Simulation summary

r2SCAN gives Pd₅GaP [P4/mmm] a C33 of 276.1 GPa, a C44 of 66.35 GPa, a ν (Hill average) of 0.332, a polycrystalline P-wave velocity of 5.168 km/s, a polycrystalline shear wave velocity of 2.590 km/s and a Debye temperature from elastic constants of 352.7 K.